Calculated properties

At the r2SCAN level, an excess fluorine atom in a-Ti42Si8N50 (in one cell, at the highest saddle of the easiest endless path, with nearby atoms Si 1.71, Ti 2.23, Ti 2.40, Ti 2.42 Å away) (remark: a learned potential made the glass; no mode is imaginary here, as the unstable one also moves the host) shows a vibrational frequency of F in the fixed host (lowest of three modes) of 168 cm⁻¹, a vibrational frequency of F in the fixed host (middle of three modes) of 259 cm⁻¹ and a vibrational frequency of F in the fixed host (highest of three modes) of 537 cm⁻¹.

At the rev-vdW-DF2 level, subsurface F_i in CoSi2(111) (Si termination) (F coverage 4.0 atoms/nm² (2 per cell), most weakly bound atom at its most stable site 2.58–5.16 Å below the surface, the rest staying adsorbed) (remark: a whole plane shifted sideways, so it may depend on the slab's size) shows a vibrational frequency of F in the fixed host (lowest of three modes) of 200 cm⁻¹, a vibrational frequency of F in the fixed host (middle of three modes) of 364 cm⁻¹ and a vibrational frequency of F in the fixed host (highest of three modes) of 434 cm⁻¹.